## Al5N4P (I-4m2)
AM05 results
density of states within about 0.2 eV of the Fermi level: 0.072 states/eV per atom

## HfTaAl2 (P4/mmm)
PBEsol results
density of states within about 0.2 eV of the Fermi level: 0.603 states/eV per atom
shear modulus (Hill average): 69.86 GPa
Young's modulus (Hill average): 179.6 GPa
elastic constant C11: 187.8 GPa
elastic constant C12: 141.7 GPa
elastic constant C13: 101.8 GPa

## Sc2ZrGaC (P4/mmm)
r2SCAN results
lattice constant a: 4.442 Å
lattice constant c: 4.523 Å
density: 4.891 g/cm³
mean distance to the nearest neighbour: 2.413 Å
mean distance from Ga to its 12 nearest neighbours: 3.160 Å

## Ru3Ir (Pmm2)
LDA results
volume: 13 Å³/atom